Simulation summary

## clean copper (111) surface, trimethylamine adsorbed, 0.88 nm² cell, gas at 10 Pa
transition-state theory on r2SCAN+rVV10 results
log10 of the equilibrium site occupancy (fraction of sites) by the intact molecule at 250 °C, neglecting reactions: -3.1